Simulation summary

According to DFT-HSE06, magnesium selenide (MgSe) (Cmcm) has a theoretical bandgap energy of 2.66 eV. As measured, MgSe (zincblende, F-43m) has a band gap of 4.0 eV.

At the DFT-r2SCAN level, Co5Ir2 (C2/m) shows a theoretical bandgap energy of 0.00 eV.

At the DFT-HSE06 level, Fe3(BO3)2 (Pnnm) shows a theoretical bandgap energy of 3.19 eV.

According to r2SCAN+rVV10, Ag2CdSnTe2Se2 (Fmm2) has a theoretical bandgap energy of 0.00 eV.

At the HSEsol level, LuHfTaO6 (P212121) shows a theoretical bandgap energy of 5.77 eV.

According to DFT-r2SCAN, TlLu3V4O16 (P-4m2) has a theoretical bandgap energy of 2.63 eV.

At the DFT-HSE06 level, Ca8W7TeO32 (P-4) shows a theoretical bandgap energy of 5.12 eV.

At the DFT-HSE06 level, Ba2ZrNbO6 (R-3) shows a theoretical bandgap energy of 1.74 eV.

At the r2SCANh level, K12PbTi11S30 (P1) shows a theoretical bandgap energy of 1.80 eV.

At the DFT-HSE06 level, LuScN2 (R-3m) shows a theoretical bandgap energy of 0.84 eV.

At the DFT-r2SCAN level, gallium(III) arsenate (GaAsO4) (Pna21) shows a theoretical bandgap energy of 4.37 eV.

According to HSE06 with spin-orbit coupling, InSeS (P21/c) has a theoretical bandgap energy of 2.08 eV.